Calculated properties

clean GaN(10-10), ordered monolayer of the amine C6H7N (R-NH2 → RNH2*, R = phenyl), 4.06 molecules per nm², 2 per cell by rev-vdW-DF2 (remark: not checked against measurements; protons moved, so the layer isn't quite the equation's product) => reaction energy per molecule (from the uncoated surface and the gas, negative if favourable) -2.41 eV, reaction energy per area (from the uncoated surface and the gas, negative if favourable) -9.8 eV/nm²
pristine Au(111), ordered monolayer of the thiol C11H24OS (R-SH → RS* + ½ H2, R = 11-hydroxyundecyl), 4.58 molecules per nm², 1 per cell by r2SCAN+rVV10 on rev-vdW-DF2 geometries (remark: not checked against measurements; without the metal adatoms that real thiolates bind; without the herringbone reconstruction) => reaction energy per molecule (from the uncoated surface and the gas, negative if favourable) -1.59 eV
pristine Ag(111), ordered monolayer of the phosphonic acid C6H7O3P (R-PO(OH)2 → RPO3* + H2, R = phenyl), 3.97 molecules per nm², 2 per cell by r2SCAN+rVV10 on rev-vdW-DF2 geometries (remark: not checked against measurements) => reaction energy per molecule (from the uncoated surface and the gas, negative if favourable) -0.38 eV, work function of the uncoated surface 4.55 eV
pristine Ir(111), ordered monolayer of the thiol C12H23F3S (R-SH → RS* + ½ H2, R = 12,12,12-trifluorododecyl), 4.49 molecules per nm², 2 per cell by r2SCAN+rVV10 on rev-vdW-DF2 geometries (remark: not checked against measurements; a thicker slab probably binds a little more strongly) => reaction energy per molecule (from the uncoated surface and the gas, negative if favourable) -2.91 eV
α-quartz SiO2(10-10) with 7.6 vicinal silanols per nm², ordered monolayer of the silanetriol C4H12O3Si (O-H* + R-Si(OH)3 → O-Si(OH)2R* + H2O, R = butyl), 3.82 molecules per nm², 1 per cell by BEEF-vdW on rev-vdW-DF2 geometries (remark: not checked against measurements; the silanes aren't cross-linked) => reaction energy per molecule (from the uncoated surface and the gas, negative if favourable) -0.57 eV
bare Pt(111), ordered monolayer of the carboxylic acid C12H22O2 (R-COOH → RCOO* + ½ H2, R = undec-10-enyl), 4.28 molecules per nm², 2 per cell by rev-vdW-DF2 (remark: not checked against measurements) => reaction energy per molecule (from the uncoated surface and the gas, negative if favourable) -1.08 eV, reaction energy per area (from the uncoated surface and the gas, negative if favourable) -4.6 eV/nm², work function of the uncoated surface 5.99 eV
pristine Rh(111), ordered monolayer of the amine C18H39N (R-NH2 → RNH2*, R = octadecyl), 4.02 molecules per nm², 1 per cell by r2SCAN+rVV10 on rev-vdW-DF2 geometries (remark: not checked against measurements) => reaction energy per molecule (from the uncoated surface and the gas, negative if favourable) -2.81 eV, work function of the uncoated surface 5.24 eV
4H-SiC(0001) surface with 1 ML OH (one per outermost Si atom), ordered monolayer of the aminosilane C15H35NSi (O-H* + R-SiMe2(NMe2) → O-SiMe2R* + HNMe2, R = undecyl), 2.04 molecules per nm², 1 per cell by optB88-vdW on rev-vdW-DF2 geometries (remark: not checked against measurements; on the hexagonally stacked one of this polytype's two terraces) => reaction energy per molecule (from the uncoated surface and the gas, negative if favourable) -1.45 eV
Si(111), with one OH on each top Si atom, ordered monolayer of the silanetriol C4H12O3Si (O-H* + R-Si(OH)3 → O-Si(OH)2R* + H2O, R = butyl), 3.91 molecules per nm², 2 per cell by optB88-vdW on rev-vdW-DF2 geometries (remark: not checked against measurements; the silanes aren't cross-linked) => reaction energy per molecule (from the uncoated surface and the gas, negative if favourable) -1.37 eV
clean AlN(10-10), ordered monolayer of the thiol C2H6S (R-SH → RS* + H*, R = ethyl, H* on a surface anion), 2.59 molecules per nm², 2 per cell by rev-vdW-DF2 (remark: not checked against measurements) => reaction energy per molecule (from the uncoated surface and the gas, negative if favourable) -3.12 eV, reaction energy per area (from the uncoated surface and the gas, negative if favourable) -8.1 eV/nm²
bare wurtzite ZnO(10-10), ordered monolayer of the sulfonic acid C6H6O3S (R-SO3H → RSO3* + H*, R = phenyl, H* on a surface anion), 2.39 molecules per nm², 2 per cell by BEEF-vdW on rev-vdW-DF2 geometries (remark: not checked against measurements) => reaction energy per molecule (from the uncoated surface and the gas, negative if favourable) -2.64 eV
bare θ-TaN(0001), ending in Ta, ordered monolayer of the phosphonic acid C18H39O3P (R-PO(OH)2 → RPO3H* + ½ H2, R = octadecyl), 4.48 molecules per nm², 1 per cell by rev-vdW-DF2 (remark: not checked against measurements; the uncoated surface has a lower, rebuilt form) => reaction energy per molecule (from the uncoated surface and the gas, negative if favourable) -4.56 eV, reaction energy per area (from the uncoated surface and the gas, negative if favourable) -20.5 eV/nm²
bare NiAl(110), ordered monolayer of the alcohol C18H38O (R-OH → RO* + ½ H2, R = octadecyl), 3.46 molecules per nm², 2 per cell by rev-vdW-DF2 (remark: not checked against measurements) => reaction energy per molecule (from the uncoated surface and the gas, negative if favourable) -2.35 eV, reaction energy per area (from the uncoated surface and the gas, negative if favourable) -8.1 eV/nm², work function of the uncoated surface 4.89 eV
pristine Ru(10-10), ordered monolayer of the amine C12H27N (R-NH2 → RNH2*, R = dodecyl), 3.49 molecules per nm², 2 per cell by r2SCAN+rVV10 on rev-vdW-DF2 geometries (remark: not checked against measurements) => reaction energy per molecule (from the uncoated surface and the gas, negative if favourable) -2.40 eV, work function of the uncoated surface 4.83 eV
clean TiC(100), ordered monolayer of the carboxylic acid C9H18O2 (R-COOH → RCOO* + ½ H2, R = octyl), 5.36 molecules per nm², 1 per cell by BEEF-vdW on rev-vdW-DF2 geometries (remark: not checked against measurements) => reaction energy per molecule (from the uncoated surface and the gas, negative if favourable) -1.12 eV, work function of the uncoated surface 4.64 eV
bare Pd(111), ordered monolayer of the phosphonic acid C4H11O3P (R-PO(OH)2 → RPO3H* + ½ H2, R = butyl), 4.36 molecules per nm², 2 per cell by optB88-vdW on rev-vdW-DF2 geometries (remark: not checked against measurements; r2SCAN+rVV10's magnetism here may be an artefact) => reaction energy per molecule (from the uncoated surface and the gas, negative if favourable) -1.47 eV